1. Si-Si scission by OH⁻(aq) (Si model cluster: SiF3-Si(OH)3), 3 additional explicit water molecules, 1 M etchant, associative pathway, not the lowest path found: PBE0-D3(BJ)/SMD//B3LYP-D4 (remark: this method missed its lab check; the vibrations don't confirm a saddle) Gibbs energy barrier at 25 °C (largest rise from the reactants or any minimum reached first) 100.8 kJ/mol
2. hydrolysis of the Si–O bond of Si(OH)2F-OH in aqueous solution, associative pathway in pure water, 3 extra explicit H2O: ωB97M-V/SMD//B3LYP-D4 (remark: this method missed its lab check) Gibbs energy barrier at 25 °C (largest rise from the reactants or any minimum reached first) 59.5 kJ/mol, log10 of the Eyring rate per bond in s⁻¹ (25 °C, in pure water) 2.4
3. aqueous cleavage of the Si-H bond of Si(CH3)3-H (a cluster model of hydrogen-rich SiC or SiCO) by F⁻, 3 additional explicit water molecules, 1 M etchant, associative pathway, not the lowest path found: DLPNO-CCSD(T)/CBS//B3LYP-D4 plus ωB97M-V/SMD solvation (remark: this method missed its lab check) Gibbs energy barrier at 25 °C (largest rise from the reactants or any minimum reached first) 124.1 kJ/mol
4. reaction of Sn(OH)3-OZn(OH)(H2O)2 with HF in water breaking the Sn-O bond (cluster model of an In, Ga, Zn or Sn oxide such as IGZO or ITO), 3 additional explicit water molecules, 1 M etchant, alternative to the lowest pathway found, incoming group binds to the metal first: PBE0-D3(BJ)/SMD//B3LYP-D4 (remark: this method missed its lab check; the metal has fewer neighbors than in many solids, so may react far more easily than its film; the metal may hold too few waters; ωB97M-V's barriers on metals are below measured ones; forms with a further bridge, which can be much lower, were left out) Gibbs energy barrier at 25 °C (largest rise from the reactants or any minimum reached first) 50.1 kJ/mol
5. the aqueous cleavage of the Hf-O bond of Hf(OH)3-OHf(OH)3 (a cluster model of HfO2) by HO2⁻ (keeping its O-O bond), 3 further explicit waters, etchant at 1 mol/L, a path on which the metal first binds the new group: LC-ωPBE-D3(BJ)/SMD//B3LYP-D4 (remark: this method missed its lab check; the metal has fewer neighbors than in many solids, so may react far more easily than its film; the metal may hold too few waters; ωB97M-V's barriers on metals are below measured ones; forms with a further bridge, which can be much lower, were left out) Gibbs energy barrier at 25 °C (largest rise from the reactants or any minimum reached first) 44.7 kJ/mol, log10 of the Eyring rate per bond in s⁻¹ (25 °C, 1 mol/L of etchant) 5.0
6. aqueous Cd-Se scission with HF as the etching species (Cd(OH)(H2O)2-SeH cluster for CdSe), explicit solvation by 3 further H2O, 1 mol dm⁻³ etchant, mechanism in which the metal first coordinates the new ligand: r2SCAN-D4/SMD//B3LYP-D4 (remark: this method missed its lab check; the metal has fewer neighbors than in many solids, so may react far more easily than its film; the metal may hold too few waters; ωB97M-V's barriers on metals are below measured ones) Gibbs energy barrier at 25 °C (largest rise from the reactants or any minimum reached first) 62.4 kJ/mol, log10 of the Eyring rate per bond in s⁻¹ (25 °C, 1 mol/L of etchant) 1.9
7. Ta-O bond breaking by F⁻(aq) in Ta2O5 modeled as a TaO(OH)2-OTaO(OH)2 cluster, explicit solvation by 4 further H2O, 1 mol dm⁻³ etchant, mechanism in which the metal first coordinates the new ligand: ωB97M-V/C-PCM//B3LYP-D4 (remark: this method missed its lab check; the metal has fewer neighbors than in many solids, so may react far more easily than its film; the metal may hold too few waters; ωB97M-V's barriers on metals are below measured ones; forms with a further bridge, which can be much lower, were left out) Gibbs energy barrier at 25 °C (largest rise from the reactants or any minimum reached first) 71.4 kJ/mol, log10 of the Eyring rate per bond in s⁻¹ (25 °C, 1 mol/L of etchant) 0.3
8. aqueous cleavage of the Si-Si bond of SiH-Si at a corner of a ten-atom cage cut from silicon and capped with H, as on a (111) face (a cluster model of silicon) by water (helped by H3PO4), 3 additional explicit water molecules, 1 M etchant, associative pathway, not the lowest path found: LC-ωPBE-D3(BJ)/SMD//B3LYP-D4 (remark: this method missed its lab check) Gibbs energy barrier at 25 °C (largest rise from the reactants or any minimum reached first) 177.7 kJ/mol
9. aqueous acid attack by H3O⁺ on cluster-modeled low-k organosilicate (Si(CH3)(OH)2-OSiH3) with hydrolytic Si-O bond rupture, 1 additional explicit water molecule(s), etchant 1 mol/L, associative pathway: ωB97M-V/C-PCM//B3LYP-D4 (remark: this method missed its lab check; with so few waters the barrier may be far off) Gibbs energy barrier at 25 °C (largest rise from the reactants or any minimum reached first) 66.9 kJ/mol, log10 of the Eyring rate per bond in s⁻¹ (25 °C, 1 mol/L of etchant) 1.1
10. oxidation of the Ge–Si bond in the SiGe cluster model Ge(SiH3)2(OH)-SiH3 by H2SO5 in aqueous solution, 3 more explicit waters, c(etchant) = 1 mol/L, etchant preassembled, oxidation in one step: ωB97M-V/SMD//B3LYP-D4 (remark: this method missed its lab check; ωB97M-V's barriers for Ge and SiGe are far above those from measured etch rates) Gibbs energy barrier at 25 °C (largest rise from the reactants or any minimum reached first) 77.3 kJ/mol, log10 of the Eyring rate per bond in s⁻¹ (25 °C, 1 mol/L of preassociated etchant) -0.7
11. aqueous Si-O scission with H3PO4 as the etching species (SiF3-OSiH3 cluster for SiO2), 1 further explicit water, [etchant] = 1 M, associative path, not the lowest found: DLPNO-CCSD(T)/CBS//B3LYP-D4 plus ωB97M-V/SMD solvation (remark: this method missed its lab check) Gibbs energy barrier at 25 °C (largest rise from the reactants or any minimum reached first) 68.0 kJ/mol
12. F⁻/NH4⁺-driven aqueous cleavage of the Si-O bond in the SiO_xN_y model cluster Si(NH2)3-OSiH3, 1 M pre-complexed etchant, +3 explicit H2O, associative route: ωB97M-V/C-PCM//B3LYP-D4 (remark: this method missed its lab check; probably overstates the barrier, as another protonated group would leave first) Gibbs energy barrier at 25 °C (largest rise from the reactants or any minimum reached first, even off the path) 75.5 kJ/mol, log10 of the Eyring rate per bond in s⁻¹ (25 °C, 1 mol/L of preassociated etchant) -0.4
13. aqueous Si-O scission with H3PO4 as the etching species (Si(OH)3-OSiH3 cluster for SiO2), microsolvated by 4 extra waters, 1 mol/L etchant, associative route: r2SCAN-D4/SMD//B3LYP-D4 (remark: this method missed its lab check) Gibbs energy barrier at 25 °C (largest rise from the reactants or any minimum reached first) 56.9 kJ/mol, log10 of the Eyring rate per bond in s⁻¹ (25 °C, 1 mol/L of etchant) 2.8
14. oxidative reaction between the HO2⁻ ion and the Si–H bond of Si(SiH3)3–H (a molecular model of silicon) in aqueous medium, extra explicit H2O: 6, etchant: 1 mol/L, mechanism: one-step oxidation: PBE0-D3(BJ)/SMD//B3LYP-D4 (remark: this method missed its lab check) Gibbs energy barrier at 25 °C (largest rise from the reactants or any minimum reached first) 88.8 kJ/mol, log10 of the Eyring rate per bond in s⁻¹ (25 °C, 1 mol/L of etchant) -2.8
15. SiF2-NH Si-N bond of the silicon nitride model ring SiF2NH(SiH2NH) broken by HF with H3O⁺ in water, 3 additional explicit water molecules, 1 M preassociated etchant, alternative associative pathway, not the lowest path found: ωB97M-V/C-PCM//B3LYP-D4 (remark: this method missed its lab check; a structure keeps a stray imaginary mode; ωB97M-V's Si-N barriers are far below those from measured etch rates) Gibbs energy barrier at 25 °C (largest rise from the reactants or any minimum reached first) 25.2 kJ/mol
16. aqueous-phase hydrolysis of the Hf-O linkage by water in the Hf(OH)3-OHf(OH)3 cluster representing HfO2, hydrolysis in pure H₂O, 2 explicit waters in addition to the reactants: ωB97M-V/C-PCM//B3LYP-D4 (remark: this method missed its lab check; the metal has fewer neighbors than in many solids, so may react far more easily than its film; the metal may hold too few waters; ωB97M-V's barriers on metals are below measured ones; forms with a further bridge, which can be much lower, were left out) Gibbs energy barrier at 25 °C (largest rise from the reactants or any minimum reached first) 73.2 kJ/mol, log10 of the Eyring rate per bond in s⁻¹ (25 °C, in pure water) 0.0
17. aqueous Si-Ge scission with HF2⁻ as the etching species (Si(GeH3)(OH)2-GeH3 cluster for SiGe), microsolvated by 4 extra waters, 1 mol/L etchant, associative route: PBE0-D3(BJ)/SMD//B3LYP-D4 (remark: this method missed its lab check; ωB97M-V's barriers for Ge and SiGe are far above those from measured etch rates) Gibbs energy barrier at 25 °C (largest rise from the reactants or any minimum reached first) 46.8 kJ/mol, log10 of the Eyring rate per bond in s⁻¹ (25 °C, 1 mol/L of etchant) 4.6
18. the aqueous cleavage of the Ge-O bond of GeF3-OSi(OH)3 (a cluster model of a silicate of Ge) by water, 3 further explicit waters, in pure water, an alternative to the lowest path found, associative path: LC-ωPBE-D3(BJ)/SMD//B3LYP-D4 (remark: this method missed its lab check) Gibbs energy barrier at 25 °C (largest rise from the reactants or any minimum reached first) 51.8 kJ/mol
19. OH⁻-induced Ge–Ge cleavage of GeH2(GeH3)-GeH3 in water (cluster model for Ge), +1 explicit H2O, [etchant] = 1 M, direct attack, no adduct formed: ωB97M-V/SMD//B3LYP-D4 (remark: this method missed its lab check; with so few waters the barrier may be far off; ωB97M-V's barriers for Ge and SiGe are far above those from measured etch rates) Gibbs energy barrier at 25 °C (largest rise from the reactants or any minimum reached first) 91.3 kJ/mol, log10 of the Eyring rate per bond in s⁻¹ (25 °C, 1 mol/L of etchant) -3.2, log10 of the second-order Eyring rate constant per bond in L mol⁻¹ s⁻¹ (25 °C, dilute limit) -3.2
20. aqueous HF plus H3O⁺ cleavage of the Si-O bond at SiF2-O in the strained SiO2 ring model SiF2O(SiH2O), 3 additional explicit water molecules, 1 M preassociated etchant, alternative associative pathway, not the lowest path found: ωB97M-V/SMD//B3LYP-D4 (remark: this method missed its lab check; rough, as a constrained structure stands in for a saddle) Gibbs energy barrier at 25 °C (largest rise from the reactants or any minimum reached first) 36.2 kJ/mol
21. aqueous-phase hydrolysis of the Ge-Se linkage by water in the GeH2(OH)-SeGeH3 cluster representing GeSe, direct reaction in pure water with 3 more waters included explicitly, no intermediate adduct: LC-ωPBE-D3(BJ)/SMD//B3LYP-D4 (remark: this method missed its lab check) Gibbs energy barrier at 25 °C (largest rise from the reactants or any minimum reached first) 74.2 kJ/mol, log10 of the Eyring rate per bond in s⁻¹ (25 °C, in pure water) -0.2
22. Si-C bond oxidation of Si(OH)F2-CH2SiH3 (cluster model for SiC or SiCO) by aqueous H2O2/F⁻, 3 additional explicit waters, 1 M preassociated etchant, alternative (not the lowest) path, multistep oxidation: ωB97M-V/SMD//B3LYP-D4 (remark: this method missed its lab check; probably too high, as this functional overestimates saddles with a long O-O bond) Gibbs energy barrier at 25 °C (largest rise from the reactants or any minimum reached first) 131.0 kJ/mol
23. aqueous cleavage of the Si-Si bond of Si(OH)3-SiH2PH2 (a cluster model of phosphorus-doped silicon) by HF, microsolvated by 3 extra waters, 1 mol/L etchant, associative route: DLPNO-CCSD(T)/CBS//B3LYP-D4 plus ωB97M-V/SMD solvation (remark: this method missed its lab check) Gibbs energy barrier at 25 °C (largest rise from the reactants or any minimum reached first) 85.5 kJ/mol, log10 of the Eyring rate per bond in s⁻¹ (25 °C, 1 mol/L of etchant) -2.2
24. Si-O bond breaking by F⁻(aq) in SiO2 modeled as a Si(OH)2F-OSiH3 cluster, microsolvated by 6 extra waters, 1 mol/L etchant, associative route: ωB97M-V/C-PCM//B3LYP-D4 (remark: this method missed its lab check) Gibbs energy barrier at 25 °C (largest rise from the reactants or any minimum reached first) 59.4 kJ/mol, log10 of the Eyring rate per bond in s⁻¹ (25 °C, 1 mol/L of etchant) 2.4
25. aqueous cleavage of the Ti-N bond of Ti(OH)3-NHTi(OH)3 (a cluster model of the oxidised surface of a nitride of Ti) by NH2OH (by its O), explicit solvation by 3 further H2O, 1 mol dm⁻³ etchant, mechanism in which the metal first coordinates the new ligand: ωB97M-V/SMD//B3LYP-D4 (remark: this method missed its lab check; rough, as its top isn't a saddle; the metal has fewer neighbors than in many solids, so may react far more easily than its film; the metal may hold too few waters; ωB97M-V's barriers on metals are below measured ones; forms with a further bridge, which can be much lower, were left out) Gibbs energy barrier at 25 °C (largest rise from the reactants or any minimum reached first) 18.5 kJ/mol, log10 of the Eyring rate per bond in s⁻¹ (25 °C, 1 mol/L of etchant) 9.6
26. aqueous Si–N bond cleavage in Si(OH)3-NHSi(NH2)3 (Si3N4 cluster model) by H2O with the assistance of H3PO4, 3 additional explicit water molecules, 1 M etchant, associative pathway, not the lowest path found: r2SCAN-D4/SMD//B3LYP-D4 (remark: this method missed its lab check; ωB97M-V's Si-N barriers are far below those from measured etch rates) Gibbs energy barrier at 25 °C (largest rise from the reactants or any minimum reached first) 71.7 kJ/mol
27. aqueous cleavage of the Si-O bond of Si(OH)3-OCH3 (a cluster model of deposited SiO2) by water (helped by H3PO4), microsolvated by 3 extra waters, 1 mol/L etchant, associative route: PBE0-D3(BJ)/SMD//B3LYP-D4 (remark: this method missed its lab check) Gibbs energy barrier at 25 °C (largest rise from the reactants or any minimum reached first) 65.8 kJ/mol, log10 of the Eyring rate per bond in s⁻¹ (25 °C, 1 mol/L of etchant) 1.3
28. the aqueous cleavage of the Si-Si bond of SiH3-SiH3 (a cluster model of silicon) by HF2⁻, 4 further explicit waters, etchant at 1 mol/L, associative path: LC-ωPBE-D3(BJ)/SMD//B3LYP-D4 (remark: this method missed its lab check) Gibbs energy barrier at 25 °C (largest rise from the reactants or any minimum reached first) 110.6 kJ/mol, log10 of the Eyring rate per bond in s⁻¹ (25 °C, 1 mol/L of etchant) -6.6
29. the aqueous oxidation of the Ge-Ge bond of Ge(OH)2F-GeH3 (a cluster model of germanium) by peracetic acid, 3 further explicit waters, etchant at 1 mol/L, an alternative to the lowest path found, multistep oxidation: ωB97M-V/SMD//B3LYP-D4 (remark: this method missed its lab check; probably too high, as this functional overestimates saddles with a long O-O bond; ωB97M-V's barriers for Ge and SiGe are far above those from measured etch rates) Gibbs energy barrier at 25 °C (largest rise from the reactants or any minimum reached first) 109.4 kJ/mol
30. aqueous-phase hydrolysis of the Si-N linkage by water in the SiF3-NHCH3 cluster representing SiCN, associative pathway in pure water, 3 extra explicit H2O: LC-ωPBE-D3(BJ)/SMD//B3LYP-D4 (remark: this method missed its lab check; ωB97M-V's Si-N barriers are far below those from measured etch rates) Gibbs energy barrier at 25 °C (largest rise from the reactants or any minimum reached first) 54.3 kJ/mol, log10 of the Eyring rate per bond in s⁻¹ (25 °C, in pure water) 3.3
31. Si-Si cleavage step of SiGe etching by aqueous HF (modeled with the SiF3-Si(SiH3)(GeH3)2 cluster), microsolvated by 3 extra waters, 1 mol/L etchant, associative route: r2SCAN-D4/SMD//B3LYP-D4 (remark: this method missed its lab check; B3LYP-D4 and ωB97M-V disagree, so the saddle may be misplaced; a lower path may exist) Gibbs energy barrier at 25 °C (largest rise from the reactants or any minimum reached first) 77.1 kJ/mol, log10 of the Eyring rate per bond in s⁻¹ (25 °C, 1 mol/L of etchant) -0.7
32. the aqueous cleavage of the B-O bond of B(OH)2-OPO(OH)2 (a cluster model of borophosphosilicate glass) by H3PO4, 3 further explicit waters, etchant at 1 mol/L, associative path: LC-ωPBE-D3(BJ)/SMD//B3LYP-D4 (remark: this method missed its lab check; a lower path may exist) Gibbs energy barrier at 25 °C (largest rise from the reactants or any minimum reached first) 26.0 kJ/mol, log10 of the Eyring rate per bond in s⁻¹ (25 °C, 1 mol/L of etchant) 8.2